{"formula": "intermetallic RhPt4", "sg": "R-3m", "case": "(10-11) surface plane, 7.1 Å thick film", "xc": "r²SCAN+rVV10+SOC", "remark": "doubtful: it includes the strain energy of another functional's geometry", "surface energy γ [J m-2]": 2.48}
{"formula": "intermetallic MoRuAl4", "sg": "Cmmm", "case": "(100) surface plane, 6.8 Å thick film", "xc": "PET-OMat-S (machine-learned potential)", "surface energy γ [J m-2]": 1.56}
{"formula": "intermetallic Ta5Ru6Pt", "sg": "Immm", "case": "(001) surface plane, 12.7 Å thick film", "xc": "SevenNet-l3i5 (machine-learned potential)", "surface energy γ [J m-2]": 2.29}
{"formula": "AuAsO3", "sg": "C2/m", "case": "(100) surface plane, 9.7 Å thick film", "xc": "SevenNet-l3i5 (machine-learned potential)", "surface energy γ [J m-2]": 0.46}
{"formula": "ordered Mg0.5Zn0.5Pd", "sg": "P4/mmm", "case": "(110) surface plane, 6.2 Å thick film", "xc": "DFT (LDA)", "remark": "doubtful: it includes the strain energy of another functional's geometry", "surface energy γ [J m-2]": 1.69}
{"formula": "intermetallic ZrAuIn", "sg": "P-62m", "case": "(10-10) surface plane, 18.7 Å thick film", "xc": "DFT (r2SCAN)", "surface energy γ [J m-2]": 1.54}
{"formula": "intermetallic BaCo2Ga5", "sg": "Immm", "case": "(010) surface plane, 17.2 Å thick film", "xc": "DFT (PBEsol)", "surface energy γ [J m-2]": 1.19}
{"formula": "SrLaTeSe", "sg": "R3m", "case": "(11-20) surface, 4.4 Å film", "xc": "DFT (r2SCAN)", "surface energy γ [J m-2]": 0.71}
{"formula": "cesium mercury gallium telluride CsHg2GaTe4", "sg": "I222", "case": "(001) surface plane, 9.4 Å thick film", "xc": "DFT (r2SCAN)", "surface energy γ [J m-2]": 0.12}
{"formula": "intermetallic BaAuSn", "sg": "P-6m2", "case": "(11-20) surface plane, 9.8 Å thick film", "xc": "SG4", "remark": "doubtful: it includes the strain energy of another functional's geometry", "surface energy γ [J m-2]": 0.76}
{"formula": "Pu3Ga", "sg": "Pm-3m", "case": "(111) surface, 10.3 Å film", "xc": "DFT (LDA)", "remark": "not the ground state", "surface energy γ [J m-2]": 1.43}
{"formula": "intermetallic SrPtIn", "sg": "Pnma", "case": "(010) surface plane, 4.5 Å thick film", "xc": "DFT (PBEsol)", "surface energy γ [J m-2]": 0.77}
{"formula": "MgZnS2", "sg": "Pmn21", "case": "(110) surface, 10.1 Å film", "xc": "WC", "remark": "doubtful: it includes the strain energy of another functional's geometry", "surface energy γ [J m-2]": 0.49}
{"formula": "scandium platinum aluminum silicide Sc2Pt4AlSi", "sg": "Amm2", "case": "(010) surface plane, 8.8 Å thick film", "xc": "optB88-vdW", "remark": "doubtful: it includes the strain energy of another functional's geometry", "surface energy γ [J m-2]": 1.94}
{"formula": "intermetallic LaPtPdIn", "sg": "P63mc", "case": "(10-10) surface plane, 12.0 Å thick film", "xc": "DFT (PBEsol)", "surface energy γ [J m-2]": 1.47}
{"formula": "Pt4Au", "sg": "I4/m", "case": "(110) surface, 13.3 Å film", "xc": "EAM (force field)", "surface energy γ [J m-2]": 1.64}
{"formula": "intermetallic Nb7Mo", "sg": "I4/mmm", "case": "(100) surface plane, 4.6 Å thick film", "xc": "DFT (PBEsol)", "surface energy γ [J m-2]": 2.46}
{"formula": "titanium molybdenum carbide Ti4MoC4", "sg": "I4/m", "case": "(001) surface plane, 6.5 Å thick film", "xc": "PET-OMAD-S (machine-learned potential)", "surface energy γ [J m-2]": 1.95}
{"formula": "intermetallic Ag4Al3", "sg": "C2/m", "case": "(110) surface plane, 8.3 Å thick film", "xc": "hybrid DFT (HSE06)", "remark": "doubtful: it includes the strain energy of another functional's geometry", "surface energy γ [J m-2]": 0.95}
{"formula": "FrAt", "sg": "Pm-3m", "case": "(110) surface, 13.2 Å film", "xc": "DFT (r2SCAN)", "surface energy γ [J m-2]": 0.13}
{"formula": "potassium gold silver oxide K2AuAgO4", "sg": "Amm2", "case": "(010) surface plane, 6.4 Å thick film", "xc": "DFT (PBEsol)", "surface energy γ [J m-2]": 0.22}
{"formula": "Hf4AlP", "sg": "I422", "case": "(100) surface, 16.3 Å film", "xc": "DFT (LDA)", "remark": "doubtful: it includes the strain energy of another functional's geometry", "surface energy γ [J m-2]": 2.68}
{"formula": "intermetallic Y2PtAl", "sg": "P4/mmm", "case": "(110) surface plane, 7.5 Å thick film", "xc": "DFT (PBEsol)", "surface energy γ [J m-2]": 1.29}
{"formula": "intermetallic InSn", "sg": "P-6m2", "case": "(11-20) surface plane, 4.9 Å thick film", "xc": "hybrid DFT (HSE06)", "remark": "doubtful: it includes the strain energy of another functional's geometry", "surface energy γ [J m-2]": 0.37}